Ti₄CO₅ (P1̄), neutral O vacancy (VO) (site 1 of 3), 30-atom cell, from the pure elements / WC (remark: doubtful: it includes the strain energy of another functional's geometry) / energy of formation: 5.51 eV